Simulation summary

amorphous Si3N4 with 4.3 NH2 and 4.3 NH per nm², reaction N-H* + SiMe3(NMe2) → N-SiMe3* + HNMe2 (SiMe3(NMe2) = (dimethylamino)trimethylsilane), 1.16 nm² cell; r2SCAN+rVV10 (remark: its edge-sharing tetrahedra may be unusually reactive; one patch of a glass that a learned potential made; the slab has a lower form); length of the new Si-N bond in the product 1.74 Å